Calculated properties

Within transition-state theory on ωB97M-V//PBE0-D3(BJ), the gas-phase reaction Ni(EtCp)2 + H2 → Ni(EtCp)H + EtCpH (remark: not checked against measurements; oxidative addition wasn't searched) is found to have a log10 of the effective first-order rate constant in s⁻¹ for 100 Pa of coreactant at 200 °C of -13.2, a log10 of the effective first-order rate constant in s⁻¹ for 100 Pa of coreactant at 300 °C of -10.2 and a log10 of the effective first-order rate constant in s⁻¹ for 100 Pa of coreactant at 400 °C of -8.1.
the gas-phase reaction MoOBr3 + H2 → Mo(O)HBr2 + HBr was studied in transition-state theory on r2SCAN-D4//PBE0-D3(BJ) (remark: not checked against measurements), where its log10 of the effective first-order rate constant in s⁻¹ for 100 Pa of coreactant at 200 °C equals -8.2, its log10 of the effective first-order rate constant in s⁻¹ for 100 Pa of coreactant at 300 °C equals -6.0 and its log10 of the effective first-order rate constant in s⁻¹ for 100 Pa of coreactant at 400 °C equals -4.5.
the gas-phase reaction Bi(NEtMe)3 + H2O → Bi(NEtMe)2(OH) + HNEtMe was studied in transition-state theory on CCSD(T)//PBE0-D3(BJ) (remark: not checked against measurements; the barrier from the reactants' complex may be much higher), where its log10 of the effective first-order rate constant in s⁻¹ for 100 Pa of coreactant at 200 °C equals 1.3, its log10 of the effective first-order rate constant in s⁻¹ for 100 Pa of coreactant at 300 °C equals 1.5 and its log10 of the effective first-order rate constant in s⁻¹ for 100 Pa of coreactant at 400 °C equals 1.6.
the gas-phase reaction TaI5 + H2O → TaI4(OH) + HI was studied in transition-state theory on CCSD(T)//PBE0-D3(BJ) (remark: not checked against measurements; the barrier from the reactants' complex may be much higher), where its log10 of the effective first-order rate constant in s⁻¹ for 100 Pa of coreactant at 200 °C equals 0.3, its log10 of the effective first-order rate constant in s⁻¹ for 100 Pa of coreactant at 300 °C equals 0.7 and its log10 of the effective first-order rate constant in s⁻¹ for 100 Pa of coreactant at 400 °C equals 1.0.
the gas-phase reaction Mg(OMe)2 + NH3 → Mg(NH2)(OMe) + MeOH was studied in transition-state theory on ωB97M(2)//PBE0-D3(BJ) (remark: not checked against measurements; the saddle lies below the separated products; the reactants first form a complex; the barrier from the reactants' complex may be much higher), where its log10 of the effective first-order rate constant in s⁻¹ for 100 Pa of coreactant at 200 °C equals 1.7, its log10 of the effective first-order rate constant in s⁻¹ for 100 Pa of coreactant at 300 °C equals 2.8 and its log10 of the effective first-order rate constant in s⁻¹ for 100 Pa of coreactant at 400 °C equals 3.6.
Within transition-state theory on r2SCAN-D4//PBE0-D3(BJ), the gas-phase reaction Ru(Me-amd)2(CO)2 + NH3 → Ru(NH2)(Me-amd)(CO)2 + HMe-amd (Me-amd: N,N'-dimethylacetamidinato) (remark: not checked against measurements; the saddle lies below the separated products; the reactants first form a complex; the barrier from the reactants' complex may be much higher) is found to have a log10 of the effective first-order rate constant in s⁻¹ for 100 Pa of coreactant at 200 °C of -3.0, a log10 of the effective first-order rate constant in s⁻¹ for 100 Pa of coreactant at 300 °C of -0.8 and a log10 of the effective first-order rate constant in s⁻¹ for 100 Pa of coreactant at 400 °C of 0.8.
the gas-phase reaction TiCl4 + H2 → TiHCl3 + HCl was studied in transition-state theory on ωB97M-V//PBE0-D3(BJ) (remark: not checked against measurements), where its log10 of the effective first-order rate constant in s⁻¹ for 100 Pa of coreactant at 200 °C equals -13.3, its log10 of the effective first-order rate constant in s⁻¹ for 100 Pa of coreactant at 300 °C equals -10.1 and its log10 of the effective first-order rate constant in s⁻¹ for 100 Pa of coreactant at 400 °C equals -7.8.
Within transition-state theory on ωB97M-V//PBE0-D3(BJ), the gas-phase reaction MoCl5 + NH3 → MoCl4(NH2) + HCl (remark: not checked against measurements; the barrier from the reactants' complex may be much higher) is found to have a log10 of the effective first-order rate constant in s⁻¹ for 100 Pa of coreactant at 200 °C of -0.1, a log10 of the effective first-order rate constant in s⁻¹ for 100 Pa of coreactant at 300 °C of 0.3 and a log10 of the effective first-order rate constant in s⁻¹ for 100 Pa of coreactant at 400 °C of 0.6.
Within transition-state theory on ωB97M-V//PBE0-D3(BJ), the gas-phase reaction Ta(NMe2)5 + H2O → Ta(NMe2)4(OH) + HNMe2 (remark: not checked against measurements; the reactants first form a complex; the barrier from the reactants' complex may be much higher) is found to have a log10 of the effective first-order rate constant in s⁻¹ for 100 Pa of coreactant at 200 °C of 2.7, a log10 of the effective first-order rate constant in s⁻¹ for 100 Pa of coreactant at 300 °C of 2.5 and a log10 of the effective first-order rate constant in s⁻¹ for 100 Pa of coreactant at 400 °C of 2.4.
Within transition-state theory on ωB97M-V//PBE0-D3(BJ), the gas-phase reaction OsCp2 + H2O → OsCp(OH) + CpH (remark: not checked against measurements; the saddle lies below the separated products; the barrier from the reactants' complex may be much higher) is found to have a log10 of the effective first-order rate constant in s⁻¹ for 100 Pa of coreactant at 200 °C of -21.9, a log10 of the effective first-order rate constant in s⁻¹ for 100 Pa of coreactant at 300 °C of -17.4 and a log10 of the effective first-order rate constant in s⁻¹ for 100 Pa of coreactant at 400 °C of -14.3.
the gas-phase reaction Zn(OiPr)2 + H2S → Zn(OiPr)(SH) + iPrOH was studied in transition-state theory on PBE0-D3(BJ) (remark: not checked against measurements; the reactants first form a complex; the barrier from the reactants' complex may be much higher), where its log10 of the effective first-order rate constant in s⁻¹ for 100 Pa of coreactant at 200 °C equals 4.7, its log10 of the effective first-order rate constant in s⁻¹ for 100 Pa of coreactant at 300 °C equals 4.2 and its log10 of the effective first-order rate constant in s⁻¹ for 100 Pa of coreactant at 400 °C equals 3.9.
the gas-phase reaction W(OMe)6 + NH3 → W(NH2)(OMe)5 + MeOH was studied in transition-state theory on PBE0-D3(BJ) (remark: not checked against measurements; the barrier from the reactants' complex may be much higher), where its log10 of the effective first-order rate constant in s⁻¹ for 100 Pa of coreactant at 200 °C equals -8.7, its log10 of the effective first-order rate constant in s⁻¹ for 100 Pa of coreactant at 300 °C equals -6.9 and its log10 of the effective first-order rate constant in s⁻¹ for 100 Pa of coreactant at 400 °C equals -5.6.
Within transition-state theory on r2SCAN-D4//PBE0-D3(BJ), the gas-phase reaction TaI5 + SiH4 → TaHI4 + SiH3I (remark: not checked against measurements) is found to have a log10 of the effective first-order rate constant in s⁻¹ for 100 Pa of coreactant at 200 °C of -4.7, a log10 of the effective first-order rate constant in s⁻¹ for 100 Pa of coreactant at 300 °C of -3.4 and a log10 of the effective first-order rate constant in s⁻¹ for 100 Pa of coreactant at 400 °C of -2.5.
Within transition-state theory on ωB97M-V//PBE0-D3(BJ), the gas-phase reaction LiCp + H2O → Li(OH) + CpH (remark: not checked against measurements; the saddle lies below the separated products; the barrier from the reactants' complex may be much higher) is found to have a log10 of the effective first-order rate constant in s⁻¹ for 100 Pa of coreactant at 200 °C of -1.1, a log10 of the effective first-order rate constant in s⁻¹ for 100 Pa of coreactant at 300 °C of 0.2 and a log10 of the effective first-order rate constant in s⁻¹ for 100 Pa of coreactant at 400 °C of 0.8.
the gas-phase reaction Rh(EtCp)(CO)2 + NH3 → Rh(NH2)(CO)2 + EtCpH was studied in transition-state theory on r2SCAN-D4//PBE0-D3(BJ) (remark: not checked against measurements; the saddle lies below the separated products; the barrier from the reactants' complex may be much higher), where its log10 of the effective first-order rate constant in s⁻¹ for 100 Pa of coreactant at 200 °C equals -10.4, its log10 of the effective first-order rate constant in s⁻¹ for 100 Pa of coreactant at 300 °C equals -7.7 and its log10 of the effective first-order rate constant in s⁻¹ for 100 Pa of coreactant at 400 °C equals -6.2.
the gas-phase reaction Ru(iPr-amd)2(CO)2 + H2 → RuH(iPr-amd)(CO)2 + HiPr-amd (iPr-amd: N,N'-diisopropylacetamidinato) was studied in transition-state theory on PBE0-D3(BJ) (remark: not checked against measurements; oxidative addition wasn't searched), where its log10 of the effective first-order rate constant in s⁻¹ for 100 Pa of coreactant at 200 °C equals -9.2, its log10 of the effective first-order rate constant in s⁻¹ for 100 Pa of coreactant at 300 °C equals -6.8 and its log10 of the effective first-order rate constant in s⁻¹ for 100 Pa of coreactant at 400 °C equals -5.1.
Within transition-state theory on r2SCAN-D4//PBE0-D3(BJ), the gas-phase reaction SiCl4 + NH3 → SiCl3(NH2) + HCl (remark: not checked against measurements; the barrier from the reactants' complex may be much higher) is found to have a log10 of the effective first-order rate constant in s⁻¹ for 100 Pa of coreactant at 200 °C of -4.5, a log10 of the effective first-order rate constant in s⁻¹ for 100 Pa of coreactant at 300 °C of -3.2 and a log10 of the effective first-order rate constant in s⁻¹ for 100 Pa of coreactant at 400 °C of -2.3.
Within transition-state theory on ωB97M-V//PBE0-D3(BJ), the gas-phase reaction Nb(NEtMe)5 + NH3 → Nb(NH2)(NEtMe)4 + HNEtMe (remark: not checked against measurements; the barrier from the reactants' complex may be much higher) is found to have a log10 of the effective first-order rate constant in s⁻¹ for 100 Pa of coreactant at 200 °C of -2.3, a log10 of the effective first-order rate constant in s⁻¹ for 100 Pa of coreactant at 300 °C of -1.5 and a log10 of the effective first-order rate constant in s⁻¹ for 100 Pa of coreactant at 400 °C of -1.0.
the gas-phase reaction Ir(EtCp)(cod) + NH3 → Ir(NH2)(cod) + EtCpH (cod: 1,5-cyclooctadiene) was studied in transition-state theory on CCSD(T)//ωB97M-V (remark: not checked against measurements; the saddle lies below the separated products; a species has a lower, rearranged form; the barrier from the reactants' complex may be much higher), where its log10 of the effective first-order rate constant in s⁻¹ for 100 Pa of coreactant at 200 °C equals -16.0, its log10 of the effective first-order rate constant in s⁻¹ for 100 Pa of coreactant at 300 °C equals -11.5 and its log10 of the effective first-order rate constant in s⁻¹ for 100 Pa of coreactant at 400 °C equals -9.3.
Within transition-state theory on r2SCAN-D4//PBE0-D3(BJ), the gas-phase reaction Sn(iPr)(NMe2)3 + NH3 → Sn(iPr)(NH2)(NMe2)2 + HNMe2 (remark: not checked against measurements; the barrier from the reactants' complex may be much higher) is found to have a log10 of the effective first-order rate constant in s⁻¹ for 100 Pa of coreactant at 200 °C of -1.7, a log10 of the effective first-order rate constant in s⁻¹ for 100 Pa of coreactant at 300 °C of -0.9 and a log10 of the effective first-order rate constant in s⁻¹ for 100 Pa of coreactant at 400 °C of -0.4.
the gas-phase reaction Ti(OEt)4 + HF → TiF(OEt)3 + EtOH was studied in transition-state theory on r2SCAN-D4//PBE0-D3(BJ) (remark: not checked against measurements; the reactants first form a complex; the barrier from the reactants' complex may be much higher), where its log10 of the effective first-order rate constant in s⁻¹ for 100 Pa of coreactant at 200 °C equals 6.2, its log10 of the effective first-order rate constant in s⁻¹ for 100 Pa of coreactant at 300 °C equals 5.5 and its log10 of the effective first-order rate constant in s⁻¹ for 100 Pa of coreactant at 400 °C equals 5.0.
Within transition-state theory on ωB97M(2)//PBE0-D3(BJ), the gas-phase reaction Ni(EtCp)2 + NH3 → Ni(EtCp)(NH2) + EtCpH (remark: not checked against measurements; the barrier from the reactants' complex may be much higher) is found to have a log10 of the effective first-order rate constant in s⁻¹ for 100 Pa of coreactant at 200 °C of -15.5, a log10 of the effective first-order rate constant in s⁻¹ for 100 Pa of coreactant at 300 °C of -12.4 and a log10 of the effective first-order rate constant in s⁻¹ for 100 Pa of coreactant at 400 °C of -10.2.
Within transition-state theory on PBE0-D3(BJ), the gas-phase reaction Bi(OMe)3 + NH3 → Bi(NH2)(OMe)2 + MeOH (remark: not checked against measurements; the saddle lies below the separated products; the barrier from the reactants' complex may be much higher) is found to have a log10 of the effective first-order rate constant in s⁻¹ for 100 Pa of coreactant at 200 °C of -0.3, a log10 of the effective first-order rate constant in s⁻¹ for 100 Pa of coreactant at 300 °C of 0.2 and a log10 of the effective first-order rate constant in s⁻¹ for 100 Pa of coreactant at 400 °C of 0.5.
Within transition-state theory on ωB97M-V//PBE0-D3(BJ), the gas-phase reaction RuCp(dmpd) + NH3 → Ru(dmpd)(NH2) + CpH (dmpd: 2,4-dimethylpentadienyl) (remark: not checked against measurements; the saddle lies below the separated products; the barrier from the reactants' complex may be much higher) is found to have a log10 of the effective first-order rate constant in s⁻¹ for 100 Pa of coreactant at 200 °C of -20.9, a log10 of the effective first-order rate constant in s⁻¹ for 100 Pa of coreactant at 300 °C of -16.9 and a log10 of the effective first-order rate constant in s⁻¹ for 100 Pa of coreactant at 400 °C of -14.1.
the gas-phase reaction MoO2Br2 + NH3 → MoO2Br(NH2) + HBr was studied in transition-state theory on ωB97M(2)//PBE0-D3(BJ) (remark: not checked against measurements; the barrier from the reactants' complex may be much higher), where its log10 of the effective first-order rate constant in s⁻¹ for 100 Pa of coreactant at 200 °C equals -6.4, its log10 of the effective first-order rate constant in s⁻¹ for 100 Pa of coreactant at 300 °C equals -4.8 and its log10 of the effective first-order rate constant in s⁻¹ for 100 Pa of coreactant at 400 °C equals -3.7.
the gas-phase reaction Rh(C5Me5)(CO)2 + H2 → RhH(CO)2 + C5Me5H was studied in transition-state theory on ωB97M-V//PBE0-D3(BJ) (remark: not checked against measurements; the saddle lies below the separated products; oxidative addition wasn't searched), where its log10 of the effective first-order rate constant in s⁻¹ for 100 Pa of coreactant at 200 °C equals -14.2, its log10 of the effective first-order rate constant in s⁻¹ for 100 Pa of coreactant at 300 °C equals -11.1 and its log10 of the effective first-order rate constant in s⁻¹ for 100 Pa of coreactant at 400 °C equals -8.9.
the gas-phase reaction Ni(acac)2 + HF → NiF(acac) + Hacac (acac: acetylacetonato) was studied in transition-state theory on ωB97M-V//PBE0-D3(BJ) (remark: not checked against measurements; the saddle lies below the separated products; unsure, as CCSD(T) disagrees; spin-contaminated; a ground state's spin is unsure; the products need a change of spin; the barrier from the reactants' complex may be much higher), where its log10 of the effective first-order rate constant in s⁻¹ for 100 Pa of coreactant at 200 °C equals -0.3, its log10 of the effective first-order rate constant in s⁻¹ for 100 Pa of coreactant at 300 °C equals 0.3 and its log10 of the effective first-order rate constant in s⁻¹ for 100 Pa of coreactant at 400 °C equals 0.8.
Within transition-state theory on PBE0-D3(BJ), the gas-phase reaction MoOCl4 + HF → MoOFCl3 + HCl (remark: not checked against measurements; the barrier from the reactants' complex may be much higher) is found to have a log10 of the effective first-order rate constant in s⁻¹ for 100 Pa of coreactant at 200 °C of -0.4, a log10 of the effective first-order rate constant in s⁻¹ for 100 Pa of coreactant at 300 °C of 0.2 and a log10 of the effective first-order rate constant in s⁻¹ for 100 Pa of coreactant at 400 °C of 0.6.
Within transition-state theory on ωB97M-V//PBE0-D3(BJ), the gas-phase reaction V(NMe2)4 + NH3 → V(NH2)(NMe2)3 + HNMe2 (remark: not checked against measurements; the barrier from the reactants' complex may be much higher) is found to have a log10 of the effective first-order rate constant in s⁻¹ for 100 Pa of coreactant at 200 °C of -6.4, a log10 of the effective first-order rate constant in s⁻¹ for 100 Pa of coreactant at 300 °C of -4.9 and a log10 of the effective first-order rate constant in s⁻¹ for 100 Pa of coreactant at 400 °C of -3.8.
Within transition-state theory on PBE0-D3(BJ), the gas-phase reaction Ge(OEt)4 + H2O → Ge(OH)(OEt)3 + EtOH (remark: not checked against measurements; the barrier from the reactants' complex may be much higher) is found to have a log10 of the effective first-order rate constant in s⁻¹ for 100 Pa of coreactant at 200 °C of -3.8, a log10 of the effective first-order rate constant in s⁻¹ for 100 Pa of coreactant at 300 °C of -2.8 and a log10 of the effective first-order rate constant in s⁻¹ for 100 Pa of coreactant at 400 °C of -2.1.
the gas-phase reaction ZrBr4 + HF → ZrFBr3 + HBr was studied in transition-state theory on CCSD(T)//PBE0-D3(BJ) (remark: not checked against measurements; the barrier from the reactants' complex may be much higher), where its log10 of the effective first-order rate constant in s⁻¹ for 100 Pa of coreactant at 200 °C equals 2.1, its log10 of the effective first-order rate constant in s⁻¹ for 100 Pa of coreactant at 300 °C equals 2.4 and its log10 of the effective first-order rate constant in s⁻¹ for 100 Pa of coreactant at 400 °C equals 2.6.
Within transition-state theory on ωB97M-V//PBE0-D3(BJ), the gas-phase reaction ZrBr4 + H2S → ZrBr3(SH) + HBr (remark: not checked against measurements; the barrier from the reactants' complex may be much higher) is found to have a log10 of the effective first-order rate constant in s⁻¹ for 100 Pa of coreactant at 200 °C of -4.4, a log10 of the effective first-order rate constant in s⁻¹ for 100 Pa of coreactant at 300 °C of -3.0 and a log10 of the effective first-order rate constant in s⁻¹ for 100 Pa of coreactant at 400 °C of -2.0.